First-principles data

In3GaAl4O12 [R3], at 20 GPa / PBEsol / lattice parameter a 4.971 Å / unit-cell edge length c 25.52 Å / volumetric mass density 6.513 g/cm3 / average nearest-neighbor distance 1.871 Å / shortest bond length from O to its first coordination sphere 1.821 Å / d_max from O to its first coordination shell 2.256 Å
Pb2MgMoO6 [I4/m] / PBE / lattice parameter a 5.641 Å / unit-cell edge length c 8.113 Å / volumetric mass density 8.112 g/cm3 / average nearest-neighbor distance 2.091 Å / minimum Pb–neighbor distance d_min 2.623 Å
Ga2NP [P3m1] / PBE / lattice parameter a 3.554 Å / unit-cell edge length c 5.905 Å / volumetric mass density 4.742 g/cm3 / average nearest-neighbor distance 2.090 Å / shortest bond length from Ga to its first coordination sphere 1.979 Å / d_max from Ga to its first coordination shell 2.383 Å
MoSnS2Te2 [P-6m2], at 4.5 GPa / rev-vdW-DF2 / lattice parameter a 3.522 Å / unit-cell edge length c 12.14 Å / volumetric mass density 6.799 g/cm3 / average nearest-neighbor distance 2.661 Å / shortest bond length from Mo to its first coordination sphere 2.714 Å / d_max from Mo to its first coordination shell 2.714 Å
zinc-blende InSb [F-43m] / PBE / lattice parameter a 6.636 Å / volumetric mass density 5.378 g/cm3 / average nearest-neighbor distance 2.873 Å / shortest bond length from Sb to its first coordination sphere 2.873 Å / d_max from Sb to its first coordination shell 2.873 Å; vs experiment: a = 6.48 Å (cubic), density = 5780 kg/m³ (zincblende, 298 K)
Hf3Zr4N7 [C2/m], +3% biaxial strain in the (100) plane / PBE / lattice parameter a 10.49 Å / cell parameter along the b axis 3.327 Å / unit-cell edge length c 9.985 Å / volumetric mass density 9.564 g/cm3 / average nearest-neighbor distance 2.289 Å / shortest bond length from N to its first coordination sphere 2.266 Å
InBr, 2D form / PBE / lattice parameter a 4.657 Å / average nearest-neighbor distance 3.023 Å / thickness between the outermost atoms 3.420 Å
HfPtS4 [P2/m], +1.5% uniaxial strain along [100] / PBE+D3(BJ) / lattice parameter a 5.717 Å / cell parameter along the b axis 3.585 Å / unit-cell edge length c 5.851 Å / volumetric mass density 6.954 g/cm3 / average nearest-neighbor distance 2.442 Å / shortest bond length from Pt to its first coordination sphere 2.416 Å